wurtz-stannite Cu₂MgSiS₄, Ag incorporated on the Cu sublattice (Ag_Cu), 1-in-8 replacement
functional: LDA
remark: doubtful: it includes the strain energy of another functional's geometry
ΔE_sub: 0.5 eV

Co₃IrNb₂(10-10) surface (space group P6₃/mmc), film thickness 8.2 Å
functional: r2SCAN+rVV10
WF: 4.3 eV

Zr₃S₂ (space group Fmmm)
functional: HSE06
V/N: 19 Å³/atom

Hg₄Cd₃STe₆ (space group P1), Zn incorporated on the Hg sublattice (Zn_Hg) (site 2 of 4), 1-in-8 replacement
functional: HSE06
computed widest DOS gap near the Fermi level E_F: 0.696 eV
computed HOMO-LUMO energy gap ΔE_HL: 0.696 eV